Crystal	Space group	Case	Theory	Remark	Result	experiment
orthorhombic PdNi3B2	Fmm2, No. 42	uniaxial [100] strain of +2%, laterally clamped	GGA-PBEsol	-	density of states within about 0.2 eV of the Fermi level 0.567 states/eV per atom; energy relative to the unstrained cell 3.911 meV/atom; uniaxial stress, positive in tension 6.815 GPa	-
CaScSb2	I4/mmm	+3.6% biaxial strain in the (001) plane, other dimensions held	r²SCAN	-	density of states within about 0.2 eV of the Fermi level 0.665 states/eV per atom; energy relative to the unstrained cell 20.43 meV/atom; mean in-plane stress, positive in tension 2.861 GPa	-
tetragonal Pt8Cd	I4/mmm, No. 139	-	v2-sregTM	-	density of states within about 0.2 eV of the Fermi level 1.038 states/eV per atom	-
tetragonal Fe6Co2PdNi	P4mm, No. 99	-	PBEsol+SOC	-	density of states within about 0.2 eV of the Fermi level 0.842 states/eV per atom; largest spin moment on one atom 2.888 μB; largest orbital moment on one atom, in size 0.074 μB	-
rhombohedral ordered Ta0.5Nb0.5VS3	R3, No. 146	-	v2-sregTM	-	density of states within about 0.2 eV of the Fermi level 0.531 states/eV per atom	-
FeS	P-6m2	at 3 GPa	GGA-PBEsol	not the ground state	density of states within about 0.2 eV of the Fermi level 0.969 states/eV per atom; mean Fermi velocity 2.857 10⁵ m/s; spin polarisation near the Fermi level -25.88 %; largest spin moment on one atom 1.972 μB; orbital moment of the most magnetic element 0.038 μB	FeS (hexagonal) at ambient pressure: ordered moment 4 μB (for Fe, neutron diffraction)
tetragonal Co2Pt3Ni2	I4mm, No. 107	uniaxial [110] strain of +2.4%, laterally clamped	GGA-PBEsol	-	density of states within about 0.2 eV of the Fermi level 1.181 states/eV per atom; spin polarisation near the Fermi level -61.50 %; largest spin moment on one atom 1.964 μB; energy relative to the unstrained cell 8.054 meV/atom; uniaxial stress, positive in tension 8.291 GPa	-
rock-salt NpS	-	+2.4% biaxial strain parallel to (001)	LDA	-	density of states within about 0.2 eV of the Fermi level 3.345 states/eV per atom; mean Fermi velocity 1.032 10⁵ m/s; spin polarisation near the Fermi level 79.80 %; largest spin moment on one atom 3.240 μB; energy relative to the unstrained cell 21.77 meV/atom; mean in-plane stress, positive in tension 7.012 GPa	unstrained NpS (Fm-3m): ordered moment 0.9 μB (for Np, 4.2 K)
hexagonal CeCuPb	P63/mmc, No. 194	-	HSE	-	density of states within about 0.2 eV of the Fermi level 0.166 states/eV per atom; spin polarisation near the Fermi level 39.07 %; largest spin moment on one atom 1.026 μB	-
hexagonal Ti4GaSn	P-6m2, No. 187	-	LAK	-	density of states within about 0.2 eV of the Fermi level 0.857 states/eV per atom	-
orthorhombic Ba3GeAlSn2	Imm2, No. 44	uniaxially strained by -4.5% along [100]	HISS	-	density of states within about 0.2 eV of the Fermi level 0.472 states/eV per atom; energy relative to the unstrained cell 15.74 meV/atom; uniaxial stress, positive in tension -3.402 GPa	-
tetragonal ScTiPd6	P4/mmm, No. 123	-	TPSS	doubtful	density of states within about 0.2 eV of the Fermi level 0.534 states/eV per atom	-
orthorhombic Co3Ge	Cmcm, No. 63	moments aligned ferromagnetically	GGA-PBEsol	doubtful	density of states within about 0.2 eV of the Fermi level 0.646 states/eV per atom	-
tetragonal ordered Hf0.2Zr0.8Zn	P4/mmm, No. 123	uniaxially strained by -1.6% along [100]	HSE	-	density of states within about 0.2 eV of the Fermi level 0.201 states/eV per atom; energy relative to the unstrained cell 1.136 meV/atom; uniaxial stress, positive in tension -1.278 GPa	-
monoclinic Y4CNS2	P2/m, No. 10	+1.6% biaxial (001) strain at constant perpendicular cell length	HSE	-	density of states within about 0.2 eV of the Fermi level 0.198 states/eV per atom; energy relative to the unstrained cell 8.204 meV/atom; mean in-plane stress, positive in tension 4.407 GPa	-
hexagonal Ti2ZrRuN4	P-6m2, No. 187	-	r²SCAN	-	density of states within about 0.2 eV of the Fermi level 0.723 states/eV per atom	-